* hydroxylated wurtzite ZnO(0001) (5.6 bridging OH/nm²), surface Zn atom (bonded to 4 O; 1.2 Å below the adsorbate-free surface's top heavy atom; one of 2 alike) beside the adsorbed product of the step O-H* + In(acac)3 → O-In(acac)2* + Hacac, surface coverage 0.92 nm⁻²: PBEsol ΔSCF on r²SCAN+rVV10 geometries (remark: its lab check passed, but had no case like this; the slab has an unscreened polarization field; the slab's own field lowers the top's lines by roughly 0.2 eV against the substrate's; the product may have lower forms) XPS chemical shift of Zn 2p3/2 from the substrate component 0.21 eV